DFT results

Compound & Space group & System & Theory & Remark & Highest optical phonon frequency at Γ [cm⁻¹] \\
\hline
ordered AgInSe$_{0.5}$S$_{0.5}$Te & P1 & - & SevenNet-0 (machine-learned potential) & without LO-TO splitting & 251 \\
tetragonal Rb$_{2}$GaAlO$_{4}$ & #82 & - & PET-MAD-S 1.6 (machine-learned potential) & without LO-TO splitting & 852 \\
rhombohedral HgZnSSe & #160 & - & PET-MAD-S 1.6 (machine-learned potential) & without LO-TO splitting & 289 \\
tetragonal PbSe$_{2}$ & #140 & +1.5% biaxial strain parallel to (001), zero out-of-plane strain & GFN1-xTB (tight binding) & without LO-TO splitting & 294 \\
tetragonal Fe$_2$TbB$_2$ & I4/mmm & - & DFT (r2SCAN) & doubtful: it relaxed to a cell whose proportions differ from the given one's by over 8%; without LO-TO splitting & 536 \\
V7Ge & Pm-3 & - & DFT-PBEsol & without LO-TO splitting & 318 \\
monoclinic AgInTe$_{2}$O$_{8}$ & #12 & (001) plane strained biaxially by +1.5% & DFT (r2SCAN) & without LO-TO splitting & 837 \\
SnGe3Si6 & I-4m2 & -2% uniaxial strain along [110] & DFT (r2SCAN) & without LO-TO splitting & 477 \\
In3AlPAs3 & R3m & -3% uniaxial strain along [1-100] & DFT (r2SCAN) & without LO-TO splitting & 366 \\
tetragonal Mg$_{5}$SSe$_{4}$ & #139 & - & DFT (r2SCAN) & without LO-TO splitting & 324 \\
trigonal ZrSnSeTe$_{3}$ & #156 & - & rVV10 & without LO-TO splitting & 223 \\
rhombohedral Ag$_{2}$SrGeCl$_{6}$ & #146 & - & DFT-PBEsol & without LO-TO splitting & 232 \\